{"formula": "RuNdSr₂O₆", "sg": "Fm-3m", "xc": "PBEsol", "remark": "doubtful", "formation energy per atom [eV atom⁻¹]": -2.47}